1. amorphous SiO₂ with 4.1×10¹⁴ OH/cm², MoO2Cl2 adsorbed on a full inhibitor layer of phenylphosphonic acid (bound by PhPO3H2 + OH* → PC6H6O3* + H2O; 3.4 per nm²), less one molecule per cell,, 10 Pa gas pressure, 1.45 nm² cell: transition-state theory on rev-vdW-DF2//r2SCAN+rVV10 (remark: not checked against measurements; one patch of a glass that a learned potential made; the slab has a lower form; with estimated vibrations) log10 of the equilibrium fractional coverage by the intact molecule, ignoring reactions (400 °C) -5.4
2. amorphous HfO₂ with 6.7×10¹⁴ OH/cm², tetrakis(dimethylamido)hafnium adsorbed on a full inhibitor layer of butyl(dimethylamino)dimethylsilane (bound by SiMe2(nBu)(NMe2) + H* → SiC6H15* + C2H7N; 2.5 per nm²), 10 Pa gas pressure, 1.19 nm² cell: transition-state theory on ωB97M-V//r2SCAN+rVV10 (remark: not checked against measurements; one patch of a glass that a learned potential made; with estimated vibrations) log10 of the equilibrium fractional coverage by the intact molecule, ignoring reactions (250 °C) -7.9
3. distorted bare cubic TaN(100) surface, MoCl5 adsorbed on a full inhibitor layer of 3-hexyne (bound by hexyne → C6H9* + ½ H2; 3.2 per nm²), less one molecule per cell,, 10 Pa gas pressure, 1.54 nm² cell: transition-state theory on rev-vdW-DF2//r2SCAN+rVV10 (remark: not checked against measurements; its electronic state is in doubt; the ideal slab's distortion is peculiar to this cell; with estimated vibrations) log10 of the equilibrium fractional coverage by the intact molecule, ignoring reactions (400 °C) 0.0
4. Si(100)-(2×1) with one Si–OH and one Si–H per dimer and all Si–OH sites along the same edge of the row, tricarbonyl(trimethylenemethane)ruthenium adsorbed, 10 Pa gas pressure, 1.18 nm² cell: transition-state theory on ωB97M-V//r2SCAN+rVV10 (remark: not checked against measurements) log10 of the equilibrium fractional coverage by the intact molecule, ignoring reactions (250 °C) -8.4